Simulation summary

| crystal | space group | method | density of states N(E) averaged over approximately E_F ± 0.2 eV [states/eV per atom] | average Fermi velocity [10⁵ m/s] |
|---|---|---|---|---|
| cubic ZrRuPdGa intermetallic | F4̄3m, No. 216 | WC | 0.680 | 3.835 |